Calculated properties

Formula & Space group & System & Functional & Remark & γ$_{surf}$ [J/m^2] \\
\hline
Tl3TaSe4 & I-43m & (100) surface & r2SCAN+rVV10 & - & 0.30 \\
ScH$_{2}$I & No. 164 & (0001) slab & r²SCAN & - & 0.03 \\
Y$_{4}$GaO$_{6}$(AsO$_{4}$) & No. 9 & (11-1) slab & r²SCAN & - & 1.21 \\
WReAl$_{2}$Ge$_{2}$ & No. 99 & (001) slab & LDA & - & 1.99 \\
AgPt2Se4 & P2/m & (001) surface & r²SCAN & - & 0.64 \\
In$_{3}$AsSe$_{3}$ & No. 8 & (001) slab & r²SCAN & may be polar & 0.51 \\
CaSe & No. 194 & (10-10) slab & r²SCAN & - & 0.57 \\
NiAs-type NbS & No. 194 & (20-21) slab & r²SCAN & - & 0.97 \\
Cu$_{6}$SnO$_{8}$ & No. 225 & (110) slab & r2SCAN+U & - & 0.96 \\
Ca$_{3}$Ir$_{4}$Ge$_{13}$ & No. 223 & (100) slab & r²SCAN & - & 0.93 \\
Sc6Nb2C7 & Fm-3m & (311) surface & r²SCAN & - & 1.88 \\
TlBi2 & P6/mmm & (11-20) surface & r2SCAN+rVV10 & - & 0.40 \\
CaLaYO4 & Pnma & (101) surface & r²SCAN & - & 1.24 \\
PbO & No. 88 & (101) slab & r²SCAN & - & 0.29 \\
Zn$_{2}$(NH$_{2}$)F$_{3}$ & No. 59 & (101) slab & r²SCAN & - & 0.30 \\
TbGa$_{3}$ & No. 194 & (20-21) slab & r²SCAN & - & 1.07 \\